DFT results

formula; space group; functional; remark; formation energy referenced to the I4/mmm phases of Co2WSi2 and Co2WGe2 [meV/atom]
Co4W2SiGe3; Amm2; r²SCAN+rVV10; doubtful: the cell and its end members may not have kept one structure; -2.356